r2SCAN predicts that a (331) slab of AlCoMn2 (F-43m) has a surface energy γ of 2.36 J/m². r2SCAN+rVV10 predicts that Cu2SnPS4F (P21) (no spin) has a theoretical bandgap of 1.34 eV. r2SCAN+rVV10 gives OSSn (Pm) a V/N of 17.9 A^3/atom. r2SCAN+rVV10 gives In2SiF6 (Fm-3m) a V/N of 16.1 A^3/atom. r2SCAN predicts that GaLaMg2O5 (Cmcm) has a heat of formation of -2.82 eV per atom. PBEsol+DMFT at 600 K with a fixed double counting predicts that Al4MnNi3 (R-3m) (double counting: fixed, bands: pbesol, kelvin: 600) has a spectral weight on magnetic ions normalised to the total at the poorer edge of the DMFT energy gap, assigned 0 if there is no gap or a broad band sets it of 0.00 % and a mean persistent Mn moment (DMFT) of 3.47 Bohr magnetons. r2SCAN gives FeCo4Ga (C2/m) a V/N of 11.5 A^3/atom. r2SCAN gives AlF2LuO2 (C2/c) a heat of formation of -3.82 eV per atom.